First-principles data

- trigonal PdNi5 [P-3m1, #164], (10-10) facet, 8.8 Å thick: r2SCAN work function 4.61 eV
- monoclinic SnWMoS6 [Cm, #8]: LDA calculated smallest direct gap 0.570 eV
- tetragonal RbIn4I5 [I4/m, #87], (100) facet, 10.9 Å thick: HISS calculated band gap 2.92 eV
- Zr5Ru4Ni [P4/mmm]: MACE-MPA-0 (machine-learned potential) formation energy -0.58 eV per atom
- rhombohedral GaAl3As4 [R3m, #160], neutral aluminum vacancy defect (site 3 of 3), biaxial ε_∥ = -2% in (0001) ({111} in cubic indices), 32 atoms/cell: PBEsol mean outward shift of the defect site's first shell of neighbours -0.199 Å, largest shift of a host atom 0.279 Å
- rhombohedral BaLaTe2 [R3m, #160]: r2SCAN+SOC density of states within about 0.4 eV of the Fermi level 0.571 states/eV per atom
- tetragonal Pt4NiAg [P4/mmm, #123], (110) facet, 5.8 Å thick: MACE-MPA-0 (machine-learned potential) surface energy 1.73 J/m²
- monoclinic MgCd7Se6Te2 [C2, #5], arsenic atom occupying a selenium lattice site (site 2 of 3), 1 in every 18 substituted: rVV10 (remark: doubtful: it includes the strain energy of another functional's geometry) substitution energy 2.05 eV
- HfZrPtSe6 [Cm]: rVV10 volume 24.7 Å³ per atom
- tetragonal Cr3MnGa2 [P4mm, #99], aluminum atom occupying a gallium lattice site (next to 6 Cr, 4 Ga and 4 Mn), 1 in every 8 substituted: PET-MAD-S 1.6 (machine-learned potential) substitution energy -0.40 eV
- cubic LiCu3ZrSe4 [P-43m, #215]: r2SCAN (remark: doubtful) mean electron effective mass 0.51 electron masses
- orthorhombic PbCd3Se2S2 [Pmm2, #25]: HSE06 volume 29.6 Å³ per atom
- tetragonal MgRh4ZnGa2 [P4/mmm, #123]: r2SCAN density of states within about 0.4 eV of the Fermi level 0.300 states/eV per atom
- orthorhombic CsRb2TaS2Se2 [Fmm2, #42]: MS0 hole mass (harmonic mean over directions) 1.715 m_e, energy of mixing from Rb3TaS2Se2 and Cs3TaS2Se2 in the Fmm2 structure -6.861 meV/atom
- trigonal antimony tritelluride [P-3m1, #164], freestanding sheet, N = 2 layers: SCAN+rVV10 ionization potential 4.89 eV
- hexagonal HfV6P4 [P-6m2, #187], neutral vanadium vacancy defect (11-fold site), 33-atom simulation cell, with respect to the elemental phases: MS0 (remark: doubtful: it includes the strain energy of another functional's geometry) formation energy 2.54 eV
- tetragonal FeMoO4Cl [P4/nmm, #129], freestanding sheet, N = 2 layers: r2SCAN+rVV10 (remark: not the ground state) largest spin moment on one atom 4.042 μB
- NbWMo14 [P4/mmm], neutral Mo vacancy (site 5 of 5), 32-atom cell: HISS density of states within about 0.4 eV of the Fermi level 0.409 states/eV per atom
- trigonal K2Pb2Ge2O7 [P-3, #147]: HSE06 calculated smallest direct gap 4.446 eV
- tetragonal Hg8SeTe7 [P-42m, #111]: PET-MAD-S 1.6+D3(BJ) (machine-learned potential) elastic constant C44 18.26 GPa, Poisson's ratio (Hill average) 0.382
- tetragonal Rh2PtNi [P4/mmm, #123], palladium atom occupying a nickel lattice site, 1 in every 8 substituted: r2SCAN+rVV10 density of states within about 0.4 eV of the Fermi level 1.150 states/eV per atom, spin polarisation near the Fermi level -31.17 %, net spin moment of the cell 17.71 μB, largest spin moment on one atom 1.056 μB
- orthorhombic InPd4Sb3 [Imm2, #44], (010) facet, 5.6 Å thick: MACE-MPA-0 (machine-learned potential) surface energy 0.92 J/m²
- rhombohedral Au2GeSb [R-3m, #166], (11-20) facet, 5.9 Å thick: r2SCAN density of states within about 0.2 eV of the Fermi level 0.530 states/eV per atom
- orthorhombic LuSn2 [Cmcm, #63]: r2SCAN volume 25.0 Å³ per atom
- trigonal Na2SrO2 [P-3m1, #164], (11-20) facet, 5.6 Å thick: MACE-MPA-0+D3(BJ) (machine-learned potential) surface energy 1.10 J/m²
- LaRuSi2 [P21/m], (010) surface, 4.1 Å film: r2SCAN+SOC (remark: doubtful) density of states within about 0.2 eV of the Fermi level 0.557 states/eV per atom
- monoclinic lutetium pyrogermanate [C2/m, #12], neutral oxygen vacancy defect (site 2 of 3), 33-atom simulation cell, with respect to the elemental phases: BLYP (remark: doubtful: it includes the strain energy of another functional's geometry) formation energy 3.52 eV
- cubic HfIrCoAl [F-43m, #216]: PBEsol bulk modulus 206 GPa
- orthorhombic ZrInSb2 [Amm2, #38], titanium atom occupying a zirconium lattice site, 1 in every 6 substituted: MS-PBEl density of states within about 0.4 eV of the Fermi level 0.371 states/eV per atom
- monoclinic CdZnSeTe [Cc, #9], (010) facet, 8.6 Å thick: HSE06 surface energy 0.27 J/m²
- Sr3CaPd4Ag4 [Pmm2]: PET-OMat-S (machine-learned potential) transverse speed of sound in a polycrystal 1.887 km/s, elastic Debye temperature 224.4 K
- tetragonal HfSe [I41md, #109], titanium atom occupying a hafnium lattice site, 1 in every 18 substituted: r2SCAN0 (remark: doubtful: the k-points may have missed a band edge, or a crossing of bands) calculated widest gap near the Fermi level 0.841 eV, calculated gap between filled and empty levels 0.841 eV